[HSE06 on r2SCAN geometries] amorphous 1:4:1 indium-gallium-zinc oxide, O atom (bonded to 1 Ga and 3 Zn at 1.86 to 2.19 Å), melt-quench model no. 2, without defects (remark: such values missed their lab check; a learned potential made the glass): ¹⁷O NMR quadrupolar coupling parameter C_Q = 3.74 MHz